Q: What does r²SCAN give for CrAg5 (space group Cmmm) (spins up-up-down)?
A: The magnetic moment per atom is 0.26 μ_B/atom.

Task: estimate the MS1 result for Ca2Pd4AgSb3 (space group P-4m2) (remark: doubtful).
Answer: mean density of states in a window of roughly ±0.2 eV centred on E$_{F}$ 0.410 states/eV per atom

Q: What does r²SCAN give for Ti$_{4}$FeAu$_{3}$ (space group P4/mmm, No. 123)?
A: The unit-cell edge length a is 2.909 angstrom, the unit-cell edge length c is 14.90 angstrom, the crystallographic density D$_{x}$ is 11.04 g/cm^3, the ⟨d$_{NN}$⟩ is 2.738 angstrom, the shortest Fe–neighbor distance in the first coordination shell is 2.540 angstrom and the longest Fe bond length in the first coordination shell is 2.540 angstrom.

Task: estimate the PBEsol result for HfZrB$_{4}$ (space group P6/mmm, No. 191) (biaxial ε$_{∥}$ = -3%, (10$\bar{1}$0) plane).
Answer: atomic volume 9.4 Å³/atom